PbPtAsO₆ in P312 | optB88-vdW | formation energy from the elements: -1.15 eV atom⁻¹
CuSnF6 in P-1, -4.5% uniaxial strain along [010] | MN15 | largest single-site spin moment (m_max): 0.855 μ_B
NbAgK₂O₄ in I-4 | HSE06 | cell volume per atom: 19.7 Å^3/atom
NbRbSe₃ in Cmc2₁, ε_biax = +1% in the (001) plane | r²SCANh | computed minimum direct energy gap: 0.585 eV
NiMn₂Cr in P4/mmm | optPBE-vdW (remark: doubtful) | lowest zone-centre optic mode frequency (negative when imaginary): 177.0 cm-1
SrCaAu2Ga2 in P-3m1 | HISS | near-Fermi-level density of states (DOS, window half-width ≈ 0.2 eV): 0.415 states/eV per atom
P2SSe2 in Immm | PBEsol | bulk modulus: 69 GPa
Ru₃IrSr₈ in Pm-3m | HSE06 | v_t (polycrystal): 1.674 km s⁻¹ | elastic-constant Debye temperature T_D: 176.8 K
NbZr₃C₄ in Cmmm | PBEsol | electron-phonon coupling constant λ: 0.428 | electronic mean free path ℓ at 300 K: 8.158 nm
Hg₅S₄Te in I-4m2, lattice parameters set to Cd₅S₄Te values | PBEsol | mean nearest-neighbour distance: 2.559 Å | mean Hg-site bond distance (CN = 4): 2.582 Å
CoPdSn2 in P-3m1 | HSE06 | cell volume per atom: 18.1 Å^3/atom
Zn₄CdSe₄Te in Imm2 | PBEsol+D3(BJ) | formation energy from the elements: -0.40 eV atom⁻¹